First-principles data

compound & case & theory & remark & infrared intensity (per cell, field normal to the surface) [km/mol] \\
\hline
clean 2×1-reconstructed Si(001) surface & band of the As-H stretch of AsH2 bonded to Ge (the lower in wavenumber of 2 such; one mode per cell) at the reacting site after the step AsH3(g) → AsH2* + H* (at neighbouring atoms of two dimers in one row (bare Ge and bare Ge)), 2.4 nm² supercell & DFT-PBEsol & not checked against measurements; the product may have lower forms & 5.3 \\
alpha-cristobalite SiO$_2$ (101) surface carrying 4.9 × 10¹⁴ single silanols/cm² & band of the symmetric Si-N stretch of N bonded to two C and Si (one mode per cell) at the reacting site after the step O-H* + SiMe2(NMe2)2 → O-SiMe(NMe2)2* + CH4, 1.6 nm² supercell & rev-vdW-DF2 & not checked against measurements; the product may have lower forms; less sure, as it couples to atoms that were held & 0.0 \\